Calculated properties

Crystal	Case	Theory	Remark	Result
W(110) with half a monolayer of O adsorbed at three-fold hollows in a (2×1) pattern	surface W atom (bonded to O and 10 W, and to F of the adsorbate; 1.2 Å below the adsorbate-free surface's top heavy atom; one of 3 alike) beside reacted MoF6 (split into F5Mo (on O and W) and F (on W)), θ = 0.88 nm⁻²	PBEsol ΔSCF on r²SCAN+rVV10 geometries	its lab check passed, but had no case like this; other products may be lower	core-level W 4f7/2 binding energy (from the Fermi level, calibrated to one measured line) 31.73 eV; core-level W 4f7/2 binding-energy shift (relative to the substrate's own line) 0.34 eV
monoclinic HfO₂(001) after amination, with bridge-bonded NH₂ at 3.8 nm⁻² and bridge-bonded OH at 3.8 nm⁻²	W atom (in F5W; bonded to 5 F, and to N and O of the surface) of reacted WF6 (split into F5H2NW (with NH2 from the slab, on Hf and O) and F (on Hf)), θ = 0.95 nm⁻²	r²SCAN ΔSCF on r²SCAN+rVV10 geometries	its lab check passed, but had no case like this; the surface is metastable, as it has a lower form; its calibration, in a metal, may not carry over; other products may be lower; less sure, as electrons probably drifted into a level that the hole pulls down; functionals disagree widely; less sure for a transition metal in a compound	core-level W 4f7/2 binding energy (from the vacuum level of the adsorbate-free surface, calibrated to one measured line) 41.35 eV